First-principles data

| compound | case | method | remark | initial-state In 1s binding-energy shift (relative to its element's mean in the defect-free film) [eV] | initial-state In 1s binding-energy shift (relative to the same atom without the defect) [eV] |
|---|---|---|---|---|---|
| amorphous InGaZnO4 | In atom (neighbours O at 2.08, 2.14, 2.18, 2.19 and 2.27 Å; H at 1.90 Å; nearest metal Ga at 2.98 Å; 1.9 Å from the defect) at an O vacancy holding two H (charge 0; as two H on metals; the missing O was bonded to 3 In and 1 Zn; nearest metals In at 1.8 Å, Zn at 2.0 Å, In at 2.2 Å, In at 2.6 Å and Ga at 3.5 Å) | r²SCAN | not checked against measurements; a learned potential made the glass; includes a lasting rearrangement of the glass; with the core hole its sign may differ | -0.02 | 0.12 |